Calculated properties

Q: What does r2SCAN+rVV10 give for a surface Zr atom (bonded to 6 O, and to F of the adsorbate; 1.5 Å below the adsorbate-free surface's top heavy atom) beside intact adsorbed ClF3 on hydroxylated (-111) surface of monoclinic ZrO2 with 4.5 bridging OH groups per nm² (adsorption density 0.75 nm⁻²) (remark: at best metastable, as a reacted form is lower)?
A: The minimum Zr–O bond length is 2.00 Å, the longest Zr–O bond length is 2.43 Å and the distance from surface Zr to the bonded F atom of the adsorbate is 2.15 Å.